Calculated properties

Calculations on Ba2IrSbN in P4/mmm, #123 with r2SCAN+rVV10 yield an imaginary part of the interband dielectric function at 0.5 eV of 25, an imaginary part of the interband dielectric function at 0.75 eV of 15, an imaginary part of the interband dielectric function at 1 eV of 11, an imaginary part of the interband dielectric function at 1.25 eV of 8.4, an imaginary part of the interband dielectric function at 1.5 eV of 6.7 and an imaginary part of the interband dielectric function at 2 eV of 4.3.

With r2SCAN, we obtain for YbNiGe in Pnma, #62 an atomic volume of 17.2 Å³ per atom.

Calculations on La2Pd3ZnSb4 in P-4m2, #115 with r2SCAN yield an average atomic basin volume of lanthanum from Bader analysis of 23.8 Å^3, an average atomic basin volume of palladium from Bader analysis of 21.6 Å^3, an average atomic basin volume of zinc from Bader analysis of 16.0 Å^3 and an average atomic basin volume of antimony from Bader analysis of 25.7 Å^3.

Calculations on the 193Ir nuclear gamma resonance (NGR) spectrum of CaTiIr2Ga in I-4m2, #119 with r2SCAN yield an Ir isomer shift δ (vs. Ir metal) of 2.00 mm/s.